## amorphous InGaZnO4 with 6.9 OH per nm², C atom (in C2H7NSi; bonded to 3 H and N; one of 2 alike) of the adsorbed product of the step O-H* + O-SiH(NMe2)2* → (O)2SiH(NMe2)* + HNMe2 (earlier: SiH(NMe2)3 binds at O-H and loses NMe2 as HNMe2), coverage 0.86 per nm²
r²SCAN+rVV10 results
remark: one small patch, and a learned potential made the glass; the surface is metastable, as it has a lower form; the product may have lower forms
smallest bond length d(C–H): 1.09 Å
maximum bond distance r_max(C–H): 1.10 Å
C-N bond distance: 1.46 Å
height above the topmost non-hydrogen atom of the adsorbate-free surface: 1.1 Å

## Ru in P63/mmc, substitutional-interstitial Si-O pair (Si on the Ru site), 96-atom host supercell
r2SCAN results
distance between the silicon and oxygen atoms in the most energetically favorable arrangement found: 1.67 Å

## a single Pt adatom at an A step (with a square microfacet) of Hf(0001)
r²SCAN+rVV10 results
remark: the program warned about an electronic state; the slab's magnetism may be an artefact
step-foot site energy referenced to the terrace: -0.673 eV

## Zr substituting for Hf at the (101) twin boundary in monoclinic HfO2, charge 0, one solute atom per 0.82 nm²
DD-PBE0 results
remark: not checked against measurements
lowest segregation energy, referenced to a substitutional site in bulk HfO2 (negative values favour segregation): -0.04 eV

## MgZnO2 (Pmc21) with Al on 3.12% of the Zn sites (6.6×10²⁰ cm⁻³), ordered alloy, periodic array of neutral dopants, at the undoped r2SCAN lattice, no spin-orbit coupling
LAK on r²SCAN geometries results
remark: not checked against measurements
doped-to-undoped band velocity ratio at the Fermi surface, corrected for supercell band folding: 1
Bloch spectral weight of the unfolded band at the Fermi level EF: 99 %
projection of the band onto Al atoms at the Fermi surface: 0.5 %
site-projected band weight at the Fermi surface (replaced atom, before doping): 1.0 %

## MgSe4Zn3 in P-43m, Hf_Mg, ordered alloy
DD-RSH-CAM results
minimum Hf–Se interatomic distance in charge state +2: 2.51 Å
distance of the Hf atom from the lattice site, charge +2: 0.01 Å
minimum Hf–Se interatomic distance in charge state +1: 2.58 Å
distance of the Hf atom from the lattice site, charge +1: 0.00 Å
minimum Hf–Se interatomic distance in charge state 0: 2.61 Å
distance of the Hf atom from the lattice site, charge 0: 0.01 Å

## AlH(CH3)2* dissociation to Al(CH3)2* + H* on the (100) face of Al-terminated RuAl carrying 6.5 CH3 per nm², periodic surface cell of 1.07 square nanometres
RPBE//rev-vdW-DF2 results
remark: the barrier may be too high, as the path starts above the reactants' lowest state; the layer rearranges into a higher form than its reference, and a lower one may exist; the reactant is unbound in this method, so this means little
activation energy from the adsorbed reactant: 1.58 eV

## amorphous In-Ga-Zn-O (In:Ga:Zn = 3:2:1), In atom (bonded to 5 O; to 6 O without the defect; 2.26 Å from the defect) at an O vacancy (charge 0; the missing O was bonded to 4 In; nearest metals In at 1.7 Å, In at 2.1 Å, In at 2.1 Å, In at 2.3 Å and Ga at 3.3 Å)
r2SCAN results
remark: such values missed their lab check, which had only other elements; a learned potential made the glass
C_Q(¹¹⁵In): -192 MHz
quadrupolar asymmetry: 0.80

## wurtzite AlN in P63mc, Mg on Al's site next to interstitial H, charge 0, Cs symmetry, local vibrational mode: the 3rd highest of 3, a bend or wag of H across its bond to N
PBEsol at r²SCAN's lattice results
harmonic frequency: 995 cm⁻¹

## Al3InP4 in P-43m, Si_Al, chemically ordered alloy, elemental reservoirs (Δμi = 0 for all species)
r²SCAN with HSE06 band edges results
remark: not checked against measurements
formation energy with the Fermi level at midgap: 1.22 eV
preferred defect charge q with the electron chemical potential at mid-gap: 1 e

## the aqueous cleavage of the Si-N bond of Si(SiH3)2(NH2)-NHSiH3 (a cluster model of silicon-rich nitride) by HF2⁻, 3 further explicit waters, etchant at 1 mol/L, associative path
ωB97M-V/SMD//B3LYP-D4 results
remark: this method missed its lab check; in ωB97M-V/SMD it lies below a neighboring minimum, so is no barrier from that side
Gibbs free energy change at 25 °C from the separated reactants to transition state 1 (Si-F bond-forming step): 27.9 kJ/mol
free energy of the third activated complex (H transfer) relative to the sum of the individual reactant free energies at 25 °C: 8.4 kJ/mol

## HfCp(NH)Cl adsorbed on Hf/N-terminated HfN(100)
RPBE//rev-vdW-DF2 results
remark: the same calculation in rev-vdW-DF2 missed its lab check
ΔEf (vs. Hf(s), CH4(g), HCl(g), NH3(g), H2(g)): 2.47 eV